DFT results

[PBEsol on r2SCAN geometries] an extra Ir atom in hydrogenated amorphous silicon nitride (SiN:H) with 20% H, mean over cells' lowest sites (remark: not checked against measurements; the glass is a bond-switching model; inside a band): (+3/+1) charge transition level above the VBM = -0.12 eV
[DD-PBE0 on r2SCAN geometries] Ru atom inserted into amorphous Ta3N5, most stable site in each amorphous cell, cell-averaged (remark: not checked against measurements; a learned potential made the glass; charge or spin leaves the guest in some cells): (+2/+1) charge transition level above the VBM = 1.55 eV, (+1/0) charge transition level above the VBM = 1.66 eV